Calculated properties

According to HSE, Hf on Al's site next to a vacancy of La in rhombohedral LaAlO3 [R-3c] (in its lowest form at each charge) (remark: rough, as the host's stress is far from linear; the supercell may bias an open shell's anisotropy; it may have changed its form; not checked against measurements) has a change in formation energy at +1% strain under uniaxial stress along [100] in the most favourable orientation (charge -1, Fermi level at the valence band top) of -153 meV.